DFT results

[r2SCAN+rVV10] monoclinic C12H8CuN2O4 (#9): calculated least direct gap = 1.91 eV
[HSE06] rhombohedral AgVF6 (#148): calculated least direct gap = 2.21 eV, calculated band gap with spin-orbit coupling = 2.16 eV
[HSE06] trigonal PbInAlCl6 (#149): calculated least direct gap = 4.15 eV, calculated band gap with spin-orbit coupling = 3.42 eV, calculated least direct gap with spin-orbit coupling = 3.57 eV
[HSE06] rhombohedral TaV2MoO6 (#146): calculated least direct gap = 2.22 eV
[r2SCAN+U] Cu2FeO4 (Imma): calculated least direct gap = 0.16 eV
[GW (G0W0@r2SCAN)] praseodymium zirconate pyrochlore (remark: 4f levels left out): calculated least direct gap = 5.81 eV, quasiparticle weight at valence top = 0.77, quasiparticle weight at conduction bottom = 0.82
[HSE06] tetragonal Cs2CdCl2F2 (#139): calculated least direct gap = 5.53 eV, calculated band gap with spin-orbit coupling = 5.32 eV
[HSE06] trigonal AlSiSe3 (#162): calculated least direct gap = 2.98 eV, calculated band gap with spin-orbit coupling = 2.51 eV
[HSE06] rhombohedral In2CrVO6 (#146): calculated least direct gap = 2.78 eV
[r2SCAN] monoclinic CsK(NO3)2 (#15): calculated least direct gap = 3.72 eV
[HSE06] bixbyite-type dithulium trisulfide (remark: 4f levels left out): calculated least direct gap = 3.19 eV
[HSE06] triclinic C26H26Br2CuN6O2S2 (#2): calculated least direct gap = 2.61 eV
[HSE06] C18H32N8O6PtS4 (P-1): calculated least direct gap = 1.99 eV, calculated band gap with spin-orbit coupling = 1.99 eV, calculated least direct gap with spin-orbit coupling = 1.99 eV
[HSE06] monoclinic Ba2ZnO3 (#15): calculated least direct gap = 4.43 eV, calculated band gap with spin-orbit coupling = 4.41 eV
[HSE06] monoclinic C2H12MoN6O4 (#11): calculated least direct gap = 5.77 eV, calculated band gap with spin-orbit coupling = 5.70 eV
[HSE06] orthorhombic MgMn2O(PO4)2 (#62): calculated least direct gap = 2.83 eV
[HSE06] triclinic As2P (#1): calculated least direct gap = 1.20 eV, calculated band gap with spin-orbit coupling = 1.05 eV
[HSE06] triclinic C20H16Br2 (#2): calculated least direct gap = 4.07 eV, calculated band gap with spin-orbit coupling = 3.89 eV
[HSE06] triclinic KMnBr4 (#2): calculated least direct gap = 1.43 eV
[HSE06] tetragonal TlSn2Br5 (#140): calculated least direct gap = 3.20 eV, calculated band gap with spin-orbit coupling = 2.92 eV, calculated least direct gap with spin-orbit coupling = 3.12 eV
[HSE06] Ba3SrF8 (I4/mmm): calculated least direct gap = 8.83 eV, calculated band gap with spin-orbit coupling = 8.66 eV
[HSE06] monoclinic MgSnI4 (#12): calculated least direct gap = 2.82 eV, calculated band gap with spin-orbit coupling = 2.48 eV, calculated least direct gap with spin-orbit coupling = 2.66 eV
[HSE06] monoclinic K4Cm2(CO3)3F4 (#5): calculated least direct gap = 6.14 eV, calculated band gap with spin-orbit coupling = 5.55 eV
[HSE06] triclinic C26H36B10O8 (#2): calculated least direct gap = 4.54 eV, calculated band gap with spin-orbit coupling = 4.44 eV